Computed values

With one-shot HSE06 on r²SCAN+rVV10 orbitals and geometries, we obtain for a free-standing (101) film of 8 cation layers cut from polar orthorhombic (Pca21) ZrO2 (polar axis c, with 3 HF taken up on each face per 37 Å² cell) (remark: not checked against measurements; includes the effect of the field from its faces' net charge; it may have no barrier to the lower form; only metastable) a surface excess energy per unit area relative to the parent crystal and gaseous HF at 0 K, averaged over both sides of -0.628 J m⁻², a relative energy ΔE taking the bulk m-phase (P21/c) and isolated HF at 0 K as zero of -119.3 meV per cation and an energy of adsorption on the initially bare film, per HF (negative when energetically favoured) of -1.858 eV.
Calculations on a Pca2_1 Hf₀.₅Zr₀.₅O₂ (101) slab in vacuum (8 cation layers) (P ∥ c, alternating Hf/Zr planes, 1×2 cell, 1 OH⁻ (+ face) and 1 H⁺ (− face) adsorbed per 74 Å²) with r²SCAN on r²SCAN+rVV10 geometries (remark: not checked against measurements; includes the effect of the field from its faces' net charge) yield a surface excess energy per unit area relative to the parent crystal and gaseous H₂O at 0 K, averaged over both sides of 1.556 J m⁻², a relative energy ΔE taking the bulk m-phase (P21/c) and isolated H₂O at 0 K as zero of 501.4 meV per cation and a reaction energy relative to the bare film per pair of charges added to the surfaces, with uptake of H₂O (negative if favorable) of -3.628 eV.
Calculations on a free-standing (101) film of 8 cation layers cut from polar orthorhombic (Pca21) HfO2 (polar axis c, 1×2 cell, with 1 × (OH⁻ added on the positive face and H⁺ added on the negative face) per 73 Å² cell) with PBEsol on r²SCAN+rVV10 geometries (remark: not checked against measurements; includes the effect of the field from its faces' net charge) yield a surface excess energy per unit area relative to the parent crystal and gaseous H₂O at 0 K, averaged over both sides of 1.569 J m⁻², a relative energy ΔE taking the bulk m-phase (P21/c) and isolated H₂O at 0 K as zero of 505.7 meV per cation and a reaction energy relative to the bare film per pair of charges added to the surfaces, with uptake of H₂O (negative if favorable) of -3.637 eV.